Computed values

Formula	Space group	Case	Functional	Remark	Result
Cd/1H-WS2 free-standing monolayer with one S2 double vacancy, both S atoms of a column removed (one Cd atom)	-	where the atom settles on the sheet	r2SCAN+rVV10	this method missed its lab check	perpendicular distance from the mid-plane of the sheet 3.84 Å
diamond cubic Si	Fd-3m	Ge on Si's site next to interstitial C, charge +1, spin 1/2, about Cs symmetry, nucleus: Si with 4 Si at 2.34 to 2.36 Å, 3.31 Å from the atom with the most spin, mean of 2 alike	PBEsol on HSE06 geometries	sensitive to the k-mesh; rough, as it's sensitive to the k-mesh; the isotropic part lacks core polarization	²⁹Si isotropic hyperfine coupling constant -11.4 MHz; A_dip(²⁹Si) (A∥ = A_iso + 2A_dip) -3.41 MHz